First-principles data

When a surface In atom (bonded to 3 P, and to Cl of the adsorbate; 0.5 Å below the adsorbate-free surface's top heavy atom) beside intact adsorbed SiMe3Cl on clean InP(110) (adsorbed at an areal density of 0.68/nm²) is calculated with PBEsol ΔSCF on r²SCAN+rVV10 geometries (remark: its lab check passed, but had no case like this; its calibration, in a metal, may not carry over), the In 3d5/2 core ionization energy (relative to the vacuum level of the surface with no adsorbate, calibrated using one experimental peak) is 449.33 eV.